DFT results

[HSE06] C2H8N8O6Sr (space group C2/c): calculated band gap = 4.60 eV
[r2SCAN] hexagonal InTa4S8 (space group P6_3/mmc, #194): unscreened plasma energy of free electrons = 2.14 eV, least unscreened plasma energy over polarisations = 0.25 eV, lowest plasmon = 1.15 eV, width of clear window above plasmon = 1.03 eV, sunlight absorbed by an opaque piece = 71 %, daylight through a 10 nm film = 72 %
[r²SCAN+rVV10] La4GeAs2Se (space group P2/m): mean Bader charge (La) = 1.62 e, mean Bader charge (Ge) = -1.74 e, mean Bader charge (As) = -1.69 e, mean Bader charge (Se) = -1.38 e
[r2SCAN] orthorhombic Nb13Pt3 (space group Amm2, #38): volume = 17.4 Å³ per atom
[r2SCAN] rhombohedral BaHgO2 (space group R-3m, #166): electrons per atom (filled shells, Ba 5p) = 5.9, band centre from the valence band top (filled shells, Ba 5p) = -10.40 eV, electrons per atom (filled shells, Hg 5d) = 9.6, band centre from the valence band top (filled shells, Hg 5d) = -6.11 eV, electrons per atom (filled shells, O 2p) = 5.3, band centre from the valence band top (filled shells, O 2p) = -1.41 eV
[r2SCAN] monoclinic Ta2Pd5Pt5 (space group C2/m, #12): colour CIELAB (L*) = 82, colour CIELAB (a*) = 1, colour CIELAB (b*) = 0.00, colour CIELAB (C*) = 1
[r2SCAN] Y3Mg3CuAuAl (space group P-6): mean Bader charge (Y) = 1.54 e, mean Bader charge (Mg) = 1.29 e, mean Bader charge (Cu) = -3.06 e, mean Bader charge (Au) = -2.90 e, mean Bader charge (Al) = -2.56 e
[r2SCAN] orthorhombic ZrTaIr2 (space group Pmma, #51): colour CIELAB (L*) = 78, colour CIELAB (a*) = 1, colour CIELAB (b*) = 2, colour CIELAB (C*) = 2
[r2SCAN] orthorhombic Y4ZnInO (space group Cmcm, #63): resistivity times mean free path along worst axis = 51.6 ×10⁻¹⁶ Ω m²
[r2SCAN] rhombohedral Y2ZrFe9 (space group R-3m, #166): magnetisation = 1.20 T, spin polarisation at Fermi level = -50 %
[r²SCAN+rVV10] maslovite (BiPtTe): states at the Fermi level = 0.46 per eV per atom
[r2SCAN] trigonal ScRu3Ga2 (space group P-3m1, #164): absorption of a small sphere in water (400 to 700 nm) = 13 μm²/μm³, absorption of a small sphere in water (700 to 1350 nm) = 7.9 μm²/μm³
[r2SCAN] orthorhombic Ag3Au2Sn (space group Fddd, #70): volume = 18.3 Å³ per atom
[r2SCAN] VP2 (space group I4/mcm): formation energy = -0.53 eV per atom
[r2SCAN] orthorhombic ZrTi3Sb2 (space group Pmc2_1, #26): resistivity times mean free path along worst axis = 41.1 ×10⁻¹⁶ Ω m²
[r²SCAN+rVV10] monoclinic Ba6Bi2SbAs (space group P2_1/c, #14): volume = 46.6 Å³ per atom
[r2SCAN] monoclinic LiPdF5 (space group C2/c, #15): energy above hull = 47 meV/atom, cohesive energy = 3.35 eV/atom, density = 3.72 g/cm³
[r2SCAN] tetragonal MnFeIr6 (space group P4/mmm, #123): log moment slope with log volume = 1.15, hydrostatic bulk modulus = 294 GPa
[r2SCAN] tetragonal Tl2CdF4 (space group I4/mmm, #139): volume = 18.9 Å³ per atom
[r2SCAN] Au2ZnBi (space group P21/m): electrons per atom (filled shells, Au 5d) = 9.7, band centre from the Fermi level (filled shells, Au 5d) = -4.87 eV, electrons per atom (filled shells, Zn 3d) = 10, band centre from the Fermi level (filled shells, Zn 3d) = -7.65 eV, electrons per atom (filled shells, Bi 6s) = 2.0, band centre from the Fermi level (filled shells, Bi 6s) = -11.09 eV
[r²SCAN+rVV10] TlSrSmBr6 (space group P-31c): electron density of states mass = 2.9 m_e, effective density of conduction states at 300 K = 1.2e+20 per cm³, distance to the next conduction band = 0.01 eV, hole mass = 0.81 m_e, hole density of states mass = 0.77 m_e, effective density of valence states at 300 K = 1.7e+19 per cm³
[r2SCAN] hexagonal Zr2Fe3Al (space group P6_3/mmc, #194): mean Bader basin volume (Zr) = 14.9 Å³, mean Bader basin volume (Fe) = 16.6 Å³, mean Bader basin volume (Al) = 12.0 Å³
[HSE06] orthorhombic Na4H2O (space group Pbam, #55): calculated least direct gap = 3.67 eV, calculated band gap with spin-orbit coupling = 3.51 eV
[r2SCAN] tetragonal LaMgGeSi (space group I4_1/amd, #141): reflectance (450 nm) = 50 %, reflectance (550 nm) = 50 %, reflectance (633 nm) = 50 %, reflectance (650 nm) = 50 %